When RhSn intermetallic (P6<sub>3</sub>/mmc) is calculated with PBEsol, the basal-plane ρλ is 9.157 10⁻¹⁶ Ω m² and the ρ × λ parallel to the c axis is 22.53 10⁻¹⁶ Ω m².
We ran LDA on hcp thallium (at p = 3 GPa) and found that its basal-plane ρλ is 12.08 10⁻¹⁶ Ω m² and its ρ × λ parallel to the c axis is 8.275 10⁻¹⁶ Ω m².
We ran PBEsol on TiNbCN (P3m1) and found that its basal-plane ρλ is 9.260 10⁻¹⁶ Ω m² and its ρ × λ parallel to the c axis is 12.55 10⁻¹⁶ Ω m².
We ran PBE on hexagonal tantalum diboride and found that its basal-plane ρλ is 5.937 10⁻¹⁶ Ω m² and its ρ × λ parallel to the c axis is 5.604 10⁻¹⁶ Ω m².
When tantalum carbide (TaC) (P-6m2) (at the lattice parameters of TaN) is calculated with PBEsol, the basal-plane ρλ is 5.939 10⁻¹⁶ Ω m² and the ρ × λ parallel to the c axis is 8.322 10⁻¹⁶ Ω m².
We ran PBE on HfNbCN (P3m1) (on the lattice of HfZrCN) and found that its basal-plane ρλ is 45.38 10⁻¹⁶ Ω m² and its ρ × λ parallel to the c axis is 17.96 10⁻¹⁶ Ω m².
When YAu<sub>2</sub> intermetallic (I4/mmm) is calculated with PBE, the basal-plane ρλ is 17.57 10⁻¹⁶ Ω m² and the ρ × λ parallel to the c axis is 13.64 10⁻¹⁶ Ω m².
When AlWCN (P3m1) is calculated with PBEsol, the basal-plane ρλ is 21.76 10⁻¹⁶ Ω m² and the ρ × λ parallel to the c axis is 26.10 10⁻¹⁶ Ω m².
We ran PBE on WTiC (R3m) (on the lattice of ZrTiC) and found that its basal-plane ρλ is 20.78 10⁻¹⁶ Ω m² and its ρ × λ parallel to the c axis is 14.22 10⁻¹⁶ Ω m².
When tungsten phosphide (WP) (P-6m2) is calculated with PBEsol, the basal-plane ρλ is 11.88 10⁻¹⁶ Ω m² and the ρ × λ parallel to the c axis is 8.145 10⁻¹⁶ Ω m².